Calculated properties

mBEEF run on Ti2FeRh5B2 (No. 127), Vac_Rh[0] center (4-fold site), 40-atom cell (remark: doubtful) finished: spin polarisation near the Fermi level = -10.75 %, net spin moment of the cell = 19.41 μB
HSE12 run on TiPd5Cu2 (No. 139) finished: density of states within about 0.2 eV of the Fermi level = 0.252 states/eV per atom